r2SCAN+rVV10 predicts that rhombohedral LiMg2AlTeSe3 (R-3m) has a density ρ of 3.99 g cm⁻³, an energy relative to the most stable decomposition products of 75 meV/atom and an atomization energy per atom of 3.63 eV atom⁻¹. DFT-r2SCAN gives tetragonal Th2Ta (I4/mcm) a density ρ of 12.65 g cm⁻³, an energy relative to the most stable decomposition products of 290 meV/atom, an atomization energy per atom of 6.33 eV atom⁻¹ and a DOS at the Fermi level of 1.30 per eV per atom. r2SCAN+rVV10 gives monoclinic ordered TlInSe0.5S1.5 (C2/c) a density ρ of 6.04 g cm⁻³, an energy relative to the most stable decomposition products of 34 meV/atom and an atomization energy per atom of 3.39 eV atom⁻¹. DFT-r2SCAN gives hexagonal Ti32Ge16O (P-6m2) (nonmagnetic calculation) a density ρ of 5.90 g cm⁻³, an atomization energy per atom of 5.01 eV atom⁻¹ and a DOS at the Fermi level of 0.644 per eV per atom. r2SCAN+rVV10 gives rhombohedral Sb2Te2S (R-3m) a density ρ of 5.86 g cm⁻³, an energy relative to the most stable decomposition products of 5 meV/atom and an atomization energy per atom of 2.90 eV atom⁻¹. DFT-r2SCAN predicts that Hf3N4 (Pnma) has a density ρ of 11.85 g cm⁻³ and an atomization energy per atom of 7.36 eV atom⁻¹. In experiments on Hf3N4 (cubic (c-Hf3N4), I-43d), the density is 13.06 g/cm³. r2SCAN+rVV10 gives luzonite-type In0.75Ga0.25As (P-43m) a density ρ of 5.56 g cm⁻³, an energy relative to the most stable decomposition products of 13 meV/atom and an atomization energy per atom of 3.26 eV atom⁻¹. DFT-PBEsol predicts that orthorhombic Mo2N3 (Cmcm) has a density ρ of 7.30 g cm⁻³, an energy relative to the most stable decomposition products of 195 meV/atom and a DOS at the Fermi level of 0.40 per eV per atom. DFT-r2SCAN predicts that Hf3Ti3C2N3 (Cm) has a density ρ of 9.47 g cm⁻³, an energy relative to the most stable decomposition products of 39 meV/atom, an atomization energy per atom of 7.20 eV atom⁻¹ and a DOS at the Fermi level of 0.30 per eV per atom. DFT-r2SCAN predicts that tetragonal ScCo2Si2 (P4/nmm) has a density ρ of 5.44 g cm⁻³, an atomization energy per atom of 5.21 eV atom⁻¹ and a DOS at the Fermi level of 0.689 per eV per atom. DFT-r2SCAN gives trigonal Ni4GeTe7 (P3m1) a density ρ of 7.13 g cm⁻³, an energy relative to the most stable decomposition products of 29 meV/atom, an atomization energy per atom of 3.38 eV atom⁻¹ and a DOS at the Fermi level of 0.49 per eV per atom. DFT-r2SCAN predicts that hexagonal Na2MgPt3 (P63/mmc) has a density ρ of 10.07 g cm⁻³, an energy relative to the most stable decomposition products of -24 meV/atom, an atomization energy per atom of 4.03 eV atom⁻¹ and a DOS at the Fermi level of 0.36 per eV per atom. r2SCAN+rVV10 predicts that YO(O2) (C2/m) has a density ρ of 3.98 g cm⁻³ and an atomization energy per atom of 5.54 eV atom⁻¹. r2SCAN+U+rVV10 predicts that triclinic CuGeO3 (copper metagermanate) (P-1) has a density ρ of 5.68 g cm⁻³ and an energy relative to the most stable decomposition products of 132 meV/atom. In the lab, CuGeO3 (Pmma) shows a density of 5.1 g/cm³ (300 K). DFT-r2SCAN predicts that Rb2Mg2W3O12 (P213) has a density ρ of 5.04 g cm⁻³, an energy relative to the most stable decomposition products of 12 meV/atom and an atomization energy per atom of 5.85 eV atom⁻¹. r2SCAN+rVV10 predicts that Sr3Hf2O7 (Ccce) has a density ρ of 7.02 g cm⁻³, an energy relative to the most stable decomposition products of 14 meV/atom and an atomization energy per atom of 6.85 eV atom⁻¹.